Simulation summary

We ran HSE06 on a neutral Si interstitial in Ga3SiCN3 in Pm (32-atom cell) and found that its largest shift of a host atom is 0.689 Å.
When a neutral Ti-on-Te antisite in Na2 O6 Te1 Ti1 in R-3 (40-atom simulation cell) is calculated with r²SCAN (remark: doubtful), the largest shift of a host atom is 0.311 Å.
We ran PBEsol on a neutral interstitial F atom in PrC3O6H3 in R3m (26-atom simulation cell) and found that its largest shift of a host atom is 1.392 Å.
We ran r²SCAN on a neutral Al-on-B antisite in Al1 B1 Ga4 P6 in P3m1 (48-atom simulation cell) and found that its largest shift of a host atom is 0.251 Å.
When a neutral interstitial O atom in F6 In1 Na1 Ti1 in P312 (27-atom simulation cell) is calculated with r²SCAN, the largest shift of a host atom is 1.606 Å.
We ran r²SCAN on a neutral H interstitial in MnPd14Ga in P4/mmm (32-atom cell) and found that its largest shift of a host atom is 0.036 Å.
We ran r²SCAN on a neutral interstitial O atom in ordered In0.4Al0.6N in I-4m2 (50-atom simulation cell) and found that its largest shift of a host atom is 0.702 Å.
When a neutral Te interstitial in Rh1 Te2 Y6 in P31m (27-atom simulation cell) is calculated with r²SCAN, the largest shift of a host atom is 0.817 Å.
We ran r²SCAN on a neutral interstitial N atom in Ag1 Si1 Sr1 in I-4m2 (30-atom simulation cell) and found that its largest shift of a host atom is 0.490 Å.
When a neutral interstitial H atom in barium aluminum niobate in P4/mmm (30-atom simulation cell) is calculated with r²SCAN, the largest shift of a host atom is 0.506 Å.
When a neutral Sb vacancy (8-fold site) in La4Sb3O4 in C2 (33-atom cell) is calculated with PBEsol, the largest shift of a host atom is 0.656 Å.
We ran r²SCAN on a neutral interstitial O atom in As2 Nb5 P4 Ta1 in Cm (36-atom simulation cell) and found that its largest shift of a host atom is 0.126 Å.
When a neutral vacant Sn site in C1 Ge6 Si5 Sn2 in P1 (42-atom simulation cell) is calculated with r²SCAN, the largest shift of a host atom is 0.427 Å.
We ran r²SCAN on a neutral Mg interstitial in Mg3 Rh2 Ru1 Sn3 in P-62m (27-atom simulation cell) and found that its largest shift of a host atom is 0.722 Å.
When a neutral vacant Te site in Sr1 Te2 in I4/mcm (48-atom simulation cell) is calculated with r²SCAN, the largest shift of a host atom is 0.564 Å.
When a neutral interstitial C atom in Ca1 N1 Rh1 in P4_2/mmc (24-atom simulation cell) is calculated with r²SCAN, the largest shift of a host atom is 0.537 Å.
When a neutral B interstitial in Pt7Cu2 in P-31m (27-atom cell) is calculated with r²SCAN, the largest shift of a host atom is 0.097 Å.
When a neutral Cs interstitial in Au1 Cs1 P1 Rb1 in Ama2 (32-atom simulation cell) is calculated with r²SCAN, the largest shift of a host atom is 3.357 Å.
We ran r²SCAN on a neutral interstitial O atom in Pd3 Pt3 Zn1 in P6_3/m (28-atom simulation cell) and found that its largest shift of a host atom is 0.303 Å.
We ran r²SCAN on a neutral C interstitial in dirubidium rhodizonate in C2/m (28-atom simulation cell) and found that its largest shift of a host atom is 0.997 Å.
We ran r²SCAN on a neutral Sn interstitial in Ga1 Mn6 Sn5 Zr1 in P-6m2 (39-atom simulation cell) and found that its largest shift of a host atom is 3.684 Å.
We ran r²SCAN on a neutral S vacancy in CuSn2SeS3 in R-3m (28-atom cell) and found that its largest shift of a host atom is 0.517 Å.
We ran r²SCAN on a neutral Rh vacancy in Rh6In3B2Sn2 in P-62m (26-atom cell) and found that its largest shift of a host atom is 0.117 Å.
We ran r²SCAN on a neutral interstitial Cu atom in Ba1 Bi1 O6 Os1 in P312 (27-atom simulation cell) and found that its largest shift of a host atom is 0.162 Å.